Computed values

r²SCAN gives orthorhombic Ag2GeS3 (space group Imm2) an average electron effective mass of 0.15 m₀.
r2SCAN+rVV10 gives orthorhombic Ca2SnSe4 (space group Pnma) an average electron effective mass of 1.00 m₀.